ordered Ga₀.₅Al₀.₅As [Pmc2₁, No. 26]
functional: DFT-r2SCAN
CBM effective mass: 0.26 m0

Al2CS [P3m1]
functional: DFT-PBE
remark: doubtful
hole effective mass m_h* harmonically averaged over directions: 0.522 m0

RbLiMgF4 [P4/mmm]
functional: DFT-PBEsol
remark: without LO-TO splitting
maximum zone-center phonon frequency (no LO-TO splitting): 560 cm-1

ordered SrHf₀.₅Zr₀.₅O₃ [Pmm2, No. 25], at a pressure of 6 GPa
functional: DFT-PBEsol
largest O–ligand distance in the first coordination shell: 2.090 Å
relative volume variation: -3.432 %

CuGaO2 [P4mm]
functional: DFT-PBEsol
electronic DOS in a window of about ±0.2 eV centered on the Fermi energy: 0.350 states/eV per atom
⟨v_F⟩: 5.242 10⁵ m/s

As₂O₆Sr [P3̄1m, No. 162]
functional: DFT-r2SCAN
volume per atom: 12.5 Å³/atom

Ba2PbSnO6 [P4/mmm]
functional: DFT-PBEsol
crystallographic density D_x: 7.725 g/cm3
avg. NN distance r_NN: 2.254 Å
length of lattice vector a: 4.213 Å
lattice parameter c: 8.436 Å
average distance from the Pb site to its 6 nearest neighbors: 2.131 Å

AlB₃N₃P [Cm, No. 8]
functional: DFT (LDA)
shortest N–neighbor distance in the first coordination shell: 1.480 Å
largest N–ligand distance in the first coordination shell: 1.618 Å